[PBE+U] Ca6Y2Co4O15 (C2): formation energy per atom = -2.67 eV atom⁻¹
[revPBE] CsPbCl2Br (P4/mmm) (remark: doubtful: it includes the strain energy of another functional's geometry): formation energy per atom = -1.44 eV atom⁻¹